Simulation summary

[PBEsol on r2SCAN+rVV10 geometries] a free-standing (201) film of 8 cation layers cut from antipolar orthorhombic (Pbca) HfO2, indexed on a 10.0 × 5.2 × 5.0 Å cell, with 6 H2O taken up on each face per 74 Å² cell (remark: the same calculation in r2SCAN+rVV10 missed its lab check): surface energy (mean of both faces, relative to the crystal and free H2O at 0 K) = -0.19 J/m^2, total-energy change on adsorption per H2O added to the pristine slab (negative if stabilizing) = -1.387 eV
[r2SCAN+rVV10] isolated slab with 4 metal-atom layers built from bulk antipolar Pbca Hf0.5Zr0.5O2 in the (100) orientation, Miller indices referred to a 10.0 × 5.2 × 5.1 Å cell, alternating Hf and Zr planes, clean surface (remark: not checked against measurements; it may have no barrier to the lower form; only metastable): surface energy (mean of both faces) = 2.23 J/m^2, E − E(bulk monoclinic P21/c) = 942.3 meV per cation, E_rel with respect to the lowest minimum located for this film = 156 meV per cation, abs. face-to-face vacuum-level offset = 0.00 eV